First-principles data

compound, symmetry, case, theory, remark, result, measured
Sn3Se2S4, -, "Zr-on-Sn substitution (site 1 of 2) in a sheet, substituted fraction x = 1/12", PBE0@PBE, -, electron affinity χ 4.93 eV, -
Mg2GeSiO6, R3, "neutral Ge interstitial, 40-atom cell, from the pure elements", r²SCAN, doubtful: it includes the strain energy of another functional's geometry, formation enthalpy 8.09 eV, -
zinc-blende CdTe, F-43m, "neutral Cd-on-Te antisite, 32-atom cell", GGA-PBE, "doubtful: the moment doesn't fit the electron count, so bands are partly filled on this k-mesh", total spin moment per cell 0.667 Bohr magnetons; highest spin moment of any atom 0.045 Bohr magnetons, -
ordered Cd0.5Hg0.5Se, Pmn21, -, r²SCAN, -, V/N 29.2 Å³/atom, -
ordered Mg0.5Zn0.5Se, R3m, "P-on-Se substitution (next to 3 Mg and 1 Zn), x_P = 12.5%", HSE, -, calculated largest spacing between adjacent energy levels near the Fermi level 1.936 eV; calculated energy separation between the highest filled and lowest empty states 0.000 eV; total spin moment per cell 0.981 Bohr magnetons; highest spin moment of any atom 0.302 Bohr magnetons, -
In4TeSeS2, Pm, "ultrathin sheet, 2-layer slab", DFT-LDA, -, electron band mass 0.17 m_0, -
galena (lead monosulfide), -, "(110) surface plane, 4.3 Å thin film", HSE, -, calculated lowest direct band-gap energy E_dir 2.608 eV, "bulk PbS (rocksalt, Fm-3m): smallest direct gap = 0.41 eV (300 K)"
2H-tungsten(IV) telluride, -, "ultrathin sheet, 4-layer slab", r2SCAN+rVV10, doubtful, electron band mass 0.44 m_0, -
clinopyroxene MgGeO3, C2/c, -, GGA-PBEsol, -, ΔH_f -2.25 eV/atom, MgGeO3 (phase not stated): formation enthalpy = -1208.3 kJ/mol (298 K)
half-Heusler ScNiSb, F-43m, "neutral Ni-on-Sb antisite, 24-atom cell, from the pure elements", r²SCAN, -, formation enthalpy 3.91 eV, -
ordered Ge0.7Si0.3, Imm2, "neutral Ge-site vacancy (site 4 of 4), supercell size: 30 atoms, chemical potential limit: Si-rich", r²SCAN, doubtful: it includes the strain energy of another functional's geometry, formation enthalpy 3.39 eV, -
NbTi3O8, Cmmm, "vanadium-on-Ti substitution (site 2 of 2), substituted fraction x = 1/6", SCAN, -, electronic DOS in a window of about ±0.4 eV centered on the Fermi energy 0.319 states/eV per atom; DOS spin polarization near E_F 36.22 %; total spin moment per cell 3.05 Bohr magnetons; highest spin moment of any atom 2.110 Bohr magnetons, -